1. Cu2ZrCl6 in P-3: HSE06+D3 calculated bandgap 3.06 eV